{"formula": "Y3Ag gate on Al2O3", "xc": "r²SCAN", "remark": "a learned potential made the glass; this method failed a lab check: effective work function on HfO₂", "effective work function (EWF) [eV]": 3.508}
{"formula": "largely disordered MoTl gate on HfSiO4, with 2 interfacial O atoms per nm²", "xc": "r²SCAN", "remark": "a learned potential made the glass; this method failed its lab check", "effective work function (EWF) [eV]": 4.556}
{"formula": "crystalline Ir on amorphous Al2O3 with 2 O/nm² between them", "xc": "r²SCAN", "remark": "a learned potential made the glass; this method failed its lab check", "effective work function (EWF) [eV]": 5.614}
{"formula": "crystalline Hf3TaN4 gate on Al2O3", "xc": "r²SCAN", "remark": "a learned potential made the glass; this method failed its lab check", "effective work function (EWF) [eV]": 4.776}
{"formula": "Zr3W gate on HfO2", "xc": "r²SCAN", "remark": "a learned potential made the glass; this method failed a lab check: effective work function on HfO₂", "effective work function (EWF) [eV]": 3.597}
{"formula": "largely disordered AlMg gate on HfO2, with 2 interfacial O atoms per nm²", "xc": "r²SCAN", "remark": "a learned potential made the glass; this method failed its lab check", "effective work function (EWF) [eV]": 3.556}
{"formula": "crystalline Au3Ta gate on HfO2, with 2 interfacial O atoms per nm²", "xc": "r²SCAN", "remark": "a learned potential made the glass; this method failed its lab check", "effective work function (EWF) [eV]": 4.750}
{"formula": "crystalline Ir3Cu on amorphous HfSiO4 with 7 O/nm² between them", "xc": "r²SCAN", "remark": "a learned potential made the glass; this method failed its lab check", "effective work function (EWF) [eV]": 6.518}
{"formula": "crystalline Mo3Zr gate on Al2O3, with 7 interfacial O atoms per nm²", "xc": "r²SCAN", "remark": "a learned potential made the glass; this method failed its lab check", "effective work function (EWF) [eV]": 4.361}
{"formula": "crystalline Hf3TiN4 gate on ZrO2, with 7 interfacial O atoms per nm²", "xc": "r²SCAN", "remark": "a learned potential made the glass; this method failed its lab check", "effective work function (EWF) [eV]": 4.119}
{"formula": "InOs gate on ZrO2", "xc": "r²SCAN", "remark": "a learned potential made the glass; this method failed a lab check: effective work function on HfO₂", "effective work function (EWF) [eV]": 3.983}
{"formula": "crystalline W3TaC4 on amorphous HfO2", "xc": "r²SCAN", "remark": "a learned potential made the glass; this method failed its lab check", "effective work function (EWF) [eV]": 4.000}
{"formula": "crystalline Nb3VC4 gate on Al2O3, with 4.5 interfacial O atoms per nm²", "xc": "r²SCAN", "remark": "a learned potential made the glass; this method failed its lab check", "effective work function (EWF) [eV]": 4.262}
{"formula": "largely disordered LaNi gate on HfO2", "xc": "r²SCAN", "remark": "a learned potential made the glass; this method failed its lab check", "effective work function (EWF) [eV]": 3.440}
{"formula": "crystalline Tl gate on Al2O3", "xc": "r²SCAN", "remark": "a learned potential made the glass; this method failed its lab check", "effective work function (EWF) [eV]": 3.717}
{"formula": "crystalline Mo3Os on amorphous HfO2", "xc": "r²SCAN", "remark": "a learned potential made the glass; this method failed its lab check", "effective work function (EWF) [eV]": 4.087}
{"formula": "crystalline Mo3W gate on Al2O3, with 2 interfacial O atoms per nm²", "xc": "r²SCAN", "remark": "a learned potential made the glass; this method failed its lab check", "effective work function (EWF) [eV]": 4.374}
{"formula": "crystalline Zr3AlN4 gate on ZrO2, with 4.5 interfacial O atoms per nm²", "xc": "r²SCAN", "remark": "a learned potential made the glass; this method failed its lab check", "effective work function (EWF) [eV]": 3.737}
{"formula": "largely disordered Hf3Ba gate on ZrO2", "xc": "r²SCAN", "remark": "a learned potential made the glass; this method failed its lab check", "effective work function (EWF) [eV]": 3.602}
{"formula": "crystalline MoTi gate on ZrO2, with 7 interfacial O atoms per nm²", "xc": "r²SCAN", "remark": "a learned potential made the glass; this method failed its lab check", "effective work function (EWF) [eV]": 3.703}
{"formula": "crystalline Hf3ZrN4 gate on HfSiO4", "xc": "r²SCAN", "remark": "a learned potential made the glass; this method failed its lab check", "effective work function (EWF) [eV]": 5.615}
{"formula": "Ir3Be gate on HfO2", "xc": "r²SCAN", "remark": "a learned potential made the glass; this method failed a lab check: effective work function on HfO₂", "effective work function (EWF) [eV]": 4.467}
{"formula": "RhTa gate on Al2O3", "xc": "r²SCAN", "remark": "a learned potential made the glass; this method failed a lab check: effective work function on HfO₂", "effective work function (EWF) [eV]": 4.008}
{"formula": "crystalline HfW gate on Al2O3, with 7 interfacial O atoms per nm²", "xc": "r²SCAN", "remark": "a learned potential made the glass; this method failed its lab check", "effective work function (EWF) [eV]": 3.959}
{"formula": "crystalline Zr3TaN4 gate on HfO2, with 7 interfacial O atoms per nm²", "xc": "r²SCAN", "remark": "a learned potential made the glass; this method failed its lab check", "effective work function (EWF) [eV]": 4.188}
{"formula": "AgPt gate on Al2O3", "xc": "r²SCAN", "remark": "a learned potential made the glass; this method failed a lab check: effective work function on HfO₂", "effective work function (EWF) [eV]": 4.359}
{"formula": "crystalline Nb3HfN4 on amorphous Al2O3 with 7 O/nm² between them", "xc": "r²SCAN", "remark": "a learned potential made the glass; this method failed its lab check", "effective work function (EWF) [eV]": 5.652}
{"formula": "In3Ru gate on HfO2", "xc": "r²SCAN", "remark": "a learned potential made the glass; this method failed a lab check: effective work function on HfO₂", "effective work function (EWF) [eV]": 3.931}
{"formula": "crystalline Ta3MoC4 gate on HfO2", "xc": "r²SCAN", "remark": "a learned potential made the glass; this method failed its lab check", "effective work function (EWF) [eV]": 4.049}
{"formula": "crystalline Pd gate on ZrO2, with 4.5 interfacial O atoms per nm²", "xc": "r²SCAN", "remark": "a learned potential made the glass; this method failed its lab check", "effective work function (EWF) [eV]": 5.873}
{"formula": "CuIr gate on SiO2", "xc": "r²SCAN", "remark": "a learned potential made the glass", "effective work function (EWF) [eV]": 4.227, "metal work function after separation from the dielectric [eV]": 4.398, "unrelaxed work of separation [J/m2]": 0.724}
{"formula": "crystalline Mo3TaC4 gate on ZrO2, with 4.5 interfacial O atoms per nm²", "xc": "r²SCAN", "remark": "a learned potential made the glass; this method failed its lab check", "effective work function (EWF) [eV]": 4.141}